DFT results

compound  space group  method  remark  ω_max(Γ) [cm^-1]
CuFe3Sc2  P63/mmc  PBEsol  without LO-TO splitting  296
Ag2Au5Pd2  C2/m  EAM (force field)  without LO-TO splitting  160
Ti2CoGa3  P63/mmc  PBEsol  without LO-TO splitting  362
Sc2BiSbTe6  Pm  SevenNet-0+D3(BJ) (machine-learned potential)  without LO-TO splitting  205
Au6PdMg  Fmmm  PET-OMAD-S (machine-learned potential)  without LO-TO splitting  236
Ti2WSi2  P4/mbm  PBEsol  without LO-TO splitting  495
In2Ga2Se3Te  Pm  PET-OMAD-S+D3(BJ) (machine-learned potential)  without LO-TO splitting  263
SnPb4SSe4  C2/m  PBEsol  without LO-TO splitting  183
MgSc2Ir  P4/mmm  PBEsol  without LO-TO splitting  260
PtKRbTe2  Imm2  PBEsol  without LO-TO splitting  184
Pt2PdSb2  R-3m  PBEsol  without LO-TO splitting  188
MnMoTa2  P4/mmm  PBEsol  without LO-TO splitting  276
Ba2PN3  P-1  MACE-MPA-0+D3(BJ) (machine-learned potential)  without LO-TO splitting  885
Al5Rh2Hf  I4/mmm  PET-MAD-S 1.6 (machine-learned potential)  without LO-TO splitting  360
Ti2Ga5  P4/mbm  PET-OMat-S (machine-learned potential)  without LO-TO splitting  265
Ga2In3As2Sb3  R3m  PET-OMat-S (machine-learned potential)  without LO-TO splitting  230